Simulation summary

When Li2PdP2O7 in Imma is calculated with r²SCAN, the rms displacement of Li along the a axis at 298 K is 0.136 Å, the rms displacement of Li along the b axis at 298 K is 0.113 Å, the rms vibrational amplitude of lithium in the c direction at 298 K is 0.160 Å, the rms displacement of Pd along the a axis at 298 K is 0.106 Å, the rms displacement of Pd along the b axis at 298 K is 0.080 Å and the rms vibrational amplitude of palladium in the c direction at 298 K is 0.112 Å.
When RhHg2 in P4/mmm is calculated with r²SCAN, the rms vibrational amplitude of rhodium in the c direction at 298 K is 0.080 Å, the rms displacement of Rh perpendicular to c at 298 K is 0.079 Å, the rms vibrational amplitude of mercury in the c direction at 298 K is 0.084 Å and the rms displacement of Hg perpendicular to c at 298 K is 0.116 Å.
When the yttrium palladium arsenide YPdAs in #62 is calculated with r²SCAN, the rms displacement of As along the a axis at 298 K is 0.078 Å, the rms displacement of As along the b axis at 298 K is 0.072 Å and the rms vibrational amplitude of arsenic in the c direction at 298 K is 0.078 Å.
We ran r²SCAN on the calcium scandium oxide CaSc2O4 in #63 and found that its rms displacement of O along the a axis at 298 K is 0.070 Å, its rms displacement of O along the b axis at 298 K is 0.071 Å and its rms vibrational amplitude of oxygen in the c direction at 298 K is 0.074 Å.
We ran r²SCAN+U on Ba3MnSb2O9 in #15 and found that its rms displacement of Sb along the a axis at 298 K is 0.065 Å, its rms displacement of Sb along the b axis at 298 K is 0.066 Å, its rms vibrational amplitude of antimony in the c direction at 298 K is 0.061 Å, its rms displacement of O along the a axis at 298 K is 0.106 Å, its rms displacement of O along the b axis at 298 K is 0.108 Å and its rms vibrational amplitude of oxygen in the c direction at 298 K is 0.103 Å.
We ran r²SCAN+U on CsNiF3 in R-3m and found that its rms vibrational amplitude of cesium in the c direction at 298 K is 0.125 Å, its rms displacement of Cs perpendicular to c at 298 K is 0.110 Å, its rms vibrational amplitude of nickel in the c direction at 298 K is 0.079 Å, its rms displacement of Ni perpendicular to c at 298 K is 0.091 Å, its rms vibrational amplitude of fluorine in the c direction at 298 K is 0.107 Å and its rms displacement of F perpendicular to c at 298 K is 0.113 Å.
We ran r²SCAN on BaSb2B4O12 in #15 and found that its rms displacement of Ba along the a axis at 298 K is 0.090 Å, its rms displacement of Ba along the b axis at 298 K is 0.088 Å, its rms vibrational amplitude of barium in the c direction at 298 K is 0.155 Å, its rms displacement of Sb along the a axis at 298 K is 0.058 Å, its rms displacement of Sb along the b axis at 298 K is 0.057 Å and its rms vibrational amplitude of antimony in the c direction at 298 K is 0.069 Å.
When AgSbTeO6 in #163 is calculated with r²SCAN, the rms vibrational amplitude of oxygen in the c direction at 298 K is 0.107 Å and the rms displacement of O perpendicular to c at 298 K is 0.094 Å.